Computed values

O vacancy holding two H in amorphous InGaZnO₄ (cooled at 3 K/ps), mean value over the sites / r2SCAN (remark: a learned potential made the glass; not checked against measurements; in r2SCAN it would probably ionise first at some sites) / lowest single-hop barrier (charge 0, H moves among the metals): 0.70 eV / lowest single-hop barrier (charge 0, from two H on metals to one H on metal and a hydroxyl): 1.29 eV / lowest single-hop barrier (charge 0, from two H on metals to H2): 1.15 eV
gaseous ZnH(OEt), name: ethoxohydridozinc / ωB97X-D3(BJ) / zero-point energy: 2.084 eV
the reaction CHNH* → CH* + NH* on Si-terminated PtSi(011) (axes b < a < c) / harmonic transition-state theory on rev-vdW-DF2 (remark: this method missed its lab check on barriers; the surface itself rearranges) / log10 of the backward rate constant in s⁻¹ (300 °C, per site at unit coverages): 2.5
Ag (Fm-3m), free-standing [100] NW (diameter 0.46 nm), 4 atoms per unit cell / r2SCAN / mean change in bond length on relaxing from the ideal cut: -3.6 % / largest distance between nuclei across the wire: 2.7 Å
a regular Si-N bond near the interface of nitrided SiO2 on 4H-SiC(11-20), 0.8 Å into the 4H-SiC from interface 1, total charge 0, reaction: among the atoms of Si-N + HF, a step that breaks F-H and forms Si-F and N-H / RPBE + transition-state theory with a kT/h prefactor (remark: one path at one site in one model; a more direct path may be much lower; not checked against measurements) / log10 of the zero-point-corrected forward rate per second (at 125 °C): -6.4 / log10 of the zero-point-corrected forward rate per second (at 400 °C): 1.7 / log10 of the zero-point-corrected reverse rate per second (at 125 °C): 2.6 / log10 of the zero-point-corrected reverse rate per second (at 400 °C): 7.0
bond scission in a free W(C₆H₆)(CO)₂ molecule to form W(C₆H₆)(CO) and CO / r2SCAN-D4//ωB97X-D3(BJ) (remark: not checked against measurements) / bond dissociation energy at 0 K: 2.78 eV
zinc-blende GaAs (F-43m), Zr on Ga's site / r2SCAN with HSE06 band edges (remark: this method missed its lab check on levels) / zero phonon line (hole capture at charge 0): 1.06 eV / relaxation energy (hole capture at charge 0): 0.10 eV / emission width at 300 K (hole capture at charge 0): 0.17 eV
a-HfO₂ with an OH site density of 6.7 sites/nm², reaction AlMe3 → AlMe2* + Me* (AlMe3 = trimethylaluminium), 1.19 nm² of surface per supercell / r2SCAN+rVV10 (remark: one patch of a glass that a learned potential made) / Al-O distance at the transition state (a bond that the reaction forms): 2.54 Å / C-Hf distance at the transition state (a bond that the reaction forms): 2.50 Å / Al-C distance at the transition state (a bond that the reaction breaks): 2.17 Å / lower bound on the transition state's imaginary frequency: 100 cm-1
the gas-phase dissociative electron attachment e⁻ + SiF3(NHtBu) → SiF2(NHtBu)⁻ + F / r2SCAN-D4//ωB97X-D3(BJ) (remark: not checked against measurements) / thermochemical threshold energy at 0 K: 5.34 eV
Co (0001), bare, reaction Hf(NMe2)4 → C8H23HfN4* + H* (by C-H scission; Hf(NMe2)4 = tetrakis(dimethylamido)hafnium) at a full inhibitor layer of 3-hexyne (bound by hexyne → C6H9* + ½ H2; 3.4 per nm²), 1.47 nm² of surface per supercell / r2SCAN+rVV10 (remark: not checked against measurements; a higher saddle may lie on the way) / transition-state energy (relative to the separated reactants): 1.47 eV / activation barrier (from the adsorbed state): 2.22 eV
Cl atom loss on electron ionization of gaseous MoO₂HCl leaving a rearranged MoO₂H⁺ cation and 2 free electrons / CCSD(T)//ωB97X-D3(BJ) (remark: not checked against measurements; some of this molecule's thresholds have a large triples correction) / thermochemical threshold energy at 0 K: 12.68 eV
non-crystalline Ga-Zn oxide of metal composition Ga:Zn = 5:1, O atom (bonded to 3 Ga; 2.77 Å from the defect) at interstitial H (charge -1; as H on metal; nearest metals Ga at 1.7 Å, Ga at 2.0 Å, Ga at 2.2 Å, Ga at 2.7 Å and Ga at 2.9 Å) / r2SCAN (remark: not checked against measurements; a learned potential made the glass; usually not the lowest form at this charge; without the cell's charged background, about 0.2 eV higher per unit of positive charge; with the core hole its sign may differ) / initial-state O 1s binding-energy shift (relative to its element's mean in the defect-free film): -0.04 eV / initial-state O 1s binding-energy shift (relative to the same atom without the defect): -0.03 eV
bare RuAl(110), O atom (bonded to H and C, and to Ru of the surface) of intact adsorbed EtCOOH, coverage 1.00 per nm² / PBEsol ΔSCF on r2SCAN+rVV10 geometries (remark: its lab check passed, but had no case like this) / core-level O 1s binding energy (from the Fermi level, calibrated to one measured line): 533.28 eV
the reaction dmpd* + O* → CH3C(CH)CHC(CH2)CH3* + OH* on Ru(0001), dmpd: 2,4-dimethylpentadienyl / rev-vdW-DF2 / C-H distance in the transition state (breaking bond): 1.49 Å / H-O distance in the transition state (forming bond): 1.28 Å / magnitude of the transition state's imaginary frequency (rigid slab): 1568 cm-1 / net Bader charge on the adsorbate in the transition state: -1.35 e / zero-point correction to the forward barrier: -0.15 eV
single Ru adatom on W-substituted Cu(111) (W in 1/4 of the top layer) / PBEsol (remark: the adatom is metastable, as it's lower once it enters or rearranges the surface; the added element's arrangement is assumed) / energy change on exchange with a surface atom: -1.327 eV
fcc Rh Σ11 (113)[1-10] symmetric tilt GB with Co at the boundary, replacing Rh, 1.19 solute atoms per nm² / r2SCAN + Landauer transport (remark: this method missed its lab check on pure metals' clean boundaries; what a magnetic solute adds depends strongly on the functional; may not be converged) / specific resistance of one spin channel alone (spin up): 0.462 fΩ m² / specific resistance of one spin channel alone (spin down): 0.436 fΩ m²
W(CO)₅* fragmentation step giving W(CO)₄* + CO* on an W(110) slab / RPBE//rev-vdW-DF2 / activation barrier from the adsorbed reactant: 0.05 eV
Si (P6₃/mmc), C_Si at the (0001) I3 (T2) stacking fault, q = 0 / r2SCAN (VASP) / relaxation volume (far from the fault): -24.8 Å³
near-interface regular Zn–O bond, a-HfO₂ on a-InGaZn₄O₇, 0.2 Å into the amorphous HfO2 from interface 1, total charge 0, reaction: Zn-O + H2 → Zn-H + H-O / r2SCAN (remark: one path at one site in one model; an end point may not be fully relaxed; not checked against measurements) / energy of the transition state relative to the neutral site alone and H2 in the gas: 2.14 eV / energy of the final state relative to the neutral site alone and H2 in the gas: 1.15 eV
MgO, Pt(Mg) center, ground-state configuration in each charge state / HSE06 (remark: the supercell may bias an open shell's anisotropy; not checked against measurements) / lowest principal value of the elastic dipole (positive if it expands the crystal) (charge +1, Fermi level at the valence band top): 2.6 eV / middle principal value of the elastic dipole (positive if it expands the crystal) (charge +1, Fermi level at the valence band top): 2.6 eV / highest principal value of the elastic dipole (positive if it expands the crystal) (charge +1, Fermi level at the valence band top): 10.5 eV
methylated amorphous SiO2 (a model of SiOCH), with 2.8 Si-CH3 and 1.4 OH per nm², reaction [C4H12NSi]* + Ru(C6H6)(chd) → [C4H12NSi]Ru(C6H6)* + chd (Ru(C6H6)(chd) = (benzene)(1,3-cyclohexadiene)ruthenium) at a full inhibitor layer of bis(dimethylamino)dimethylsilane (bound by SiMe2(NMe2)2 + H* → SiC4H12N* + C2H7N; 0.7 per nm²), 1.45 nm² cell / r2SCAN+rVV10 (remark: not checked against measurements; one patch of a glass that a learned potential made; the slab may have a lower form) / reaction energy (from the separated reactants to the separated products): 2.21 eV
the gas-phase reaction Al(CH3CH(CH3)O)(CH3)2 + SiH(NH2)3 → AlH(CH3)2 + Si(NH2)3(OCH(CH3)2), second reactant: a molecular model of a hydride on nitride; surface modeled: silicon nitride / PW6B95-D3(BJ)//ωB97X-D3(BJ) (remark: not checked against measurements) / reaction enthalpy at 298 K: 23.1 kJ/mol
gaseous Me2S2, name: dimethyl disulfide / binary-encounter-Bethe (BEB) theory on Hartree-Fock orbitals with an ωB97M-V threshold (remark: not checked against measurements) / total electron-impact ionization cross section at 10 eV: 0.303 Å² / total electron-impact ionization cross section at 12 eV: 1.10 Å² / total electron-impact ionization cross section at 15 eV: 2.59 Å² / total electron-impact ionization cross section at 20 eV: 5.52 Å² / total electron-impact ionization cross section at 30 eV: 9.60 Å² / total electron-impact ionization cross section at 50 eV: 12.7 Å²
a 2-atom Ru cluster on bare rutile TiO2(110), lowest form found, unreacted with the surface / r2SCAN+rVV10 (remark: this method missed its lab check; depends on the slab's thickness) / binding energy per atom against isolated adatoms (positive if bound): 1.05 eV / energy to detach one atom as an isolated adatom: 2.11 eV / energy per atom relative to the bulk metal: 3.11 eV / binding energy per atom against free atoms (positive if bound): 3.56 eV